First-principles data

## LaCdPS in R-3m, on the lattice of LaZnPS
PET-MAD-S 1.6 (machine-learned potential) results
bulk modulus B_0: 74 GPa

## Mg₇MnO₈ in P4/mmm
SevenNet-l3i5 (machine-learned potential) results
bulk modulus B_0: 116 GPa

## CuAuBiSn2 in P3m1
HSE06 hybrid DFT results
bulk modulus B_0: 64 GPa

## Mg₂PtO₄ in Cmmm
MACE-MPA-0 (machine-learned potential) results
bulk modulus B_0: 109 GPa